Simulation summary

## Co(CH2CHCH2)(CO)3(ads) → Co(CH2CHCH2)(CO)2(ads) + CO(ads) on Co(0001)
rev-vdW-DF2 results
remark: it probably has a faster way to split; the saddle is mainly another motion than the bond's breaking
Co-O distance in the transition state (breaking bond): 2.21 Å
magnitude of the transition state's imaginary frequency (rigid slab): 28 cm-1
net Bader charge on the adsorbate in the transition state: -1.15 e
zero-point correction to the forward barrier: -0.01 eV